formula  space group  case  theory  strain normal to the (0001) plane [%]
ordered MoS₀.₅Te₁.₅  P3m1, trigonal  biaxially strained by +2% in the (0001) plane  rev-vdW-DF2  -0.966
CuIn2Bi  R3m  +2.4% biaxial strain in the (0001) plane  r²SCAN  -2.655
Hf2N2Se  P63/mmc  +0.8% biaxial strain in the (0001) plane  r²SCAN  -0.564
Hf₃Ti₃CoSeS  P-6, hexagonal  biaxially strained by +1.6% in the (0001) plane  r²SCAN  -1.370
ordered CGe₀.₅Si₀.₅  R3m, rhombohedral  biaxially strained by -3% in the (0001) plane  r2SCAN+rVV10  0.369
tantalum(IV) selenide (TaSe₂)  R-3m, rhombohedral  biaxially strained by +0.8% in the (0001) plane  r2SCAN+D3(BJ)  -0.305
Cu₂Al₅  R-3m, rhombohedral  biaxially strained by +1.6% in the (0001) plane  r²SCAN  -0.994
Mg₂HfBiO₆  R3, rhombohedral  biaxially strained by +2.4% in the (0001) plane  r²SCAN  -1.853
W₂VSe₄Te₂  P3m1, trigonal  biaxially strained by -3% in the (0001) plane  rVV10  1.833
Na₂BePbP₂  P3m1, trigonal  biaxially strained by -3% in the (0001) plane  HSE  1.133
MgCu7S5Se3  P3m1  +0.5% biaxial strain in the (0001) plane  r²SCAN  -0.534
In₃Al₂N₂P₃  R3m, rhombohedral  biaxially strained by -3% in the (0001) plane  r²SCAN  1.709
RuCo2Ni2Si10  R3m  -2.4% biaxial strain in the (0001) plane  r²SCAN  1.723
delafossite ScCuO₂  R-3m, rhombohedral  biaxially strained by +4.5% in the (0001) plane  HSE  -2.249
ZrTi₆Sn₄  R-3m, rhombohedral  biaxially strained by -1% in the (0001) plane  r²SCAN  0.465
Pd₂Pb  P6₃/mmc, hexagonal  biaxially strained by +1% in the (0001) plane  r²SCAN  -0.730
Sn2As2Te5  P-3m1  -0.5% biaxial strain in the (0001) plane  r2SCAN+rVV10  0.642
ordered Sn₀.₅₆₂₅Si₀.₄₃₇₅  P3m1, trigonal  biaxially strained by -0.75% in the (0001) plane  r²SCAN  0.317
SnPbMg2Se2Te2  P3m1  -2% biaxial strain in the (0001) plane  HSE  1.224
ScV₂  P6/mmm, hexagonal  biaxially strained by +1% in the (0001) plane  r²SCAN  -0.703
Ba₂PbTe₃  P-3m1, trigonal  biaxially strained by -1% in the (0001) plane  HSE  1.009
Rh₂NiAl₄  R-3m, rhombohedral  biaxially strained by -1.5% in the (0001) plane  r²SCAN  1.311
NbGeC₂  P3m1, trigonal  biaxially strained by +1% in the (0001) plane  r²SCAN  -0.576
RbCdSbCl₆  P312, trigonal  biaxially strained by +1.2% in the (0001) plane  HSE  -1.822